First-principles data

Crystal & Symmetry & System & Functional & Result \\
\hline
VBrCl$_{2}$ & P$\bar{1}$ & - & r2SCAN+U & calculated minimum direct band gap 1.48 eV \\
TlPbO$_{2}$Cl & C2/m & - & HSE06 & calculated energy band gap 3.0 eV \\
Bi$_{2}$Cl & Pnma & - & HSEsol & calculated minimum direct band gap 0.51 eV; calculated E$_{gap}$ with SO coupling 0.00 eV; theoretical density 7.42 g/cm³; signed distance to the hull of all other phases (positive above) 54 meV per atom \\
Ag$_{2}$S$_{4}$O$_{13}$ & C2 & - & r2SCAN+rVV10 & E$_{f}$ -1.1 eV/atom \\
ordered Ba$_{0.5}$Ca$_{0.5}$Rh$_{2}$P$_{2}$ & P4/mmm & - & r2SCAN & E$_{f}$ -1.1 eV/atom \\
Li3Rh3In2 & I-42d & no spin & r2SCAN & volume 15 A^3/atom \\
K$_{2}$TiS$_{3}$ & Cmcm & - & HSEsol & volume 26 A^3/atom \\
Ta2MoRh & Fm-3m & - & r2SCAN & E$_{f}$ -0.3 eV/atom \\
Ta$_{4}$V$_{2}$Ni$_{3}$Si$_{3}$ & Pm & - & r2SCAN & E$_{f}$ -0.5 eV/atom \\
Fe5O8 & C2 & - & r2SCAN & maximum local magnetic moment 3.87 μB; magnetization 0.00 T; energy of the lowest non-ferromagnetic order relative to the ferromagnetic state -226 meV per magnetic atom \\
NiTiN$_{2}$ & R$\bar{3}$m & - & r2SCAN & theoretical density 6.03 g/cm³; atomisation energy per atom 5.61 eV/atom \\
SrMg$_{2}$P$_{2}$ & I4/mmm & - & LAK & theoretical density 2.90 g/cm³ \\
Ti$_{2}$AlN & P6$_{3}$/mmc & - & r2SCAN & E$_{f}$ -1.3 eV/atom \\
α-CoI$_{2}$ & P$\bar{3}$m1 & - & r2SCAN+rVV10 & maximum local magnetic moment 2.50 μB; magnetization 0.00 T \\
KNaO & P$\bar{1}$ & - & r2SCAN & total magnetic moment per atom 0.0 μB per atom \\
CsGdTe4 & P4/nbm & - & r2SCAN & maximum local magnetic moment 7.07 μB; magnetization 0.00 T; energy of the lowest non-ferromagnetic order relative to the ferromagnetic state -3 meV per magnetic atom \\
Ca3(CN2)Te2 & C2/m & - & r2SCAN+rVV10 & E$_{f}$ -1.5 eV/atom \\
Na$_{2}$LiPO$_{4}$ & Pc & - & r2SCAN & E$_{f}$ -2.4 eV/atom \\
SrCdSe2 & Pnma & no spin & r2SCAN+rVV10 & volume 27 A^3/atom \\
CsYSe$_{2}$ & P6$_{3}$/mmc & - & r2SCAN & calculated energy band gap 2.3 eV \\
K$_{2}$HP$_{3}$O$_{9}$ & P1 & - & r2SCAN & volume 17 A^3/atom \\
NiFe$_{2}$F$_{6}$ & Cmmm & - & r2SCAN+U & maximum local magnetic moment 3.47 μB; magnetization 0.22 T; energy of the lowest non-ferromagnetic order relative to the ferromagnetic state -18 meV per magnetic atom \\
Ca$_{2}$ZrSi$_{4}$O$_{12}$ & P2$_{1}$/m & - & r2SCAN & calculated minimum direct band gap 5.76 eV \\
Mn$_{5}$(AsF$_{6}$)$_{2}$F$_{18}$ & P$\bar{1}$ & - & r2SCAN+U & E$_{f}$ -2.4 eV/atom \\